Calculated properties

At the transition-state theory on optB88-vdW//r2SCAN+rVV10 level, the reaction HfCl4 → HfCl3* + Cl* (opening one of the surface's Si-O bonds) on a-SiO2 surface covered with fluorine at 4.1 atoms/nm² (1.45 nm² surface unit cell, gas-phase pressure of 10 Pa) (remark: r2SCAN+rVV10 missed its lab check on sticking probabilities; one patch of a glass that a learned potential made; the product can fall back, so it assumes a further step that takes 1 s; the slab has a lower form; with estimated vibrations) shows a log10 of the net rate per site in s⁻¹ at 150 °C, ignoring competing reactions of -7.5, a log10 of the net rate per site in s⁻¹ at 250 °C, ignoring competing reactions of -7.3, a log10 of the net rate per site in s⁻¹ at 350 °C, ignoring competing reactions of -8.2 and a log10 of the net rate per site in s⁻¹ at 450 °C, ignoring competing reactions of -8.9.